DFT results

Calculations on the neutral In vacancy (VIn) (site 2 of 3) in In3Cu4ScO8 [P2/m] (32-atom cell) with GAM yield a theoretical widest band gap in the vicinity of the Fermi level of 1.074 eV and a theoretical gap between the highest occupied and lowest unoccupied levels of 0.000 eV.
With rev-vdW-DF2, we obtain for InBiSb2Ga2Te9 [Cm] (remark: doubtful: the cell and its end members may not have kept one structure) an alloy formation enthalpy from the C2/m parent compounds Bi2Sb2Ga2Te9 and In2Sb2Ga2Te9 of 9.564 meV per atom.
Calculations on Pd3Au4 [Immm] with v2-sregTM yield an electronic density of states near the Fermi level (within about 0.4 eV) of 0.653 states/eV per atom.
Calculations on a (10-11)-oriented slab of Sn5Pt2 (about 8 Å thick, with Ge for the outermost Sn) with PBEsol yield a workfunction of 4.35 eV.
Calculations on the (001) facet of Mn2Rb3Br7 [I4/mmm] (13.6 Å film) with LDA (remark: not the ground state) yield a magnetic moment per atom of 0.83 μ_B/atom.
Calculations on Rh9MoTi2 [P4/mmm] with BEEF-vdW yield an electronic density of states near the Fermi level (within about 0.4 eV) of 0.742 states/eV per atom.
With r2SCAN+D3(BJ)-ATM, we obtain for the neutral Ti vacancy (VTi) (next to 10 Pd and 2 Ti) in Pd5Ti3 [Ibam] (32-atom cell, Pd-rich) a formation energy of 0.89 eV.
Calculations on a neutral Ca antisite on the Lu site (CaLu) in Lu2CaO4 [Fd-3m] (28-atom cell) with HLE17 yield a total magnetic moment per cell of 1 μB and a highest spin moment of any atom of 0.117 μB.